DFT results

[r2SCAN+rVV10] vacuum-separated Hf0.5Zr0.5O2 (001) slab containing 6 cation planes and constructed from the non-centrosymmetric orthorhombic structure (space group Pca2_1), bulk polarization along c, layer-by-layer Hf/Zr ordering, no adsorbates, face labels follow the as-cut polarization (remark: not checked against measurements; the film left that phase as it relaxed, and what it became depends on the search): vacuum level on the side the polarization points toward minus that on the opposite side = 0.00 eV
[PBEsol on r2SCAN+rVV10 geometries] a free-standing (011) film of 8 cation layers cut from polar orthorhombic (Pca21) ZrO2, polar axis c, bare (remark: not checked against measurements; it may have no barrier to the lower form; only metastable): vacuum level on the side the polarization points toward minus that on the opposite side = -1.56 eV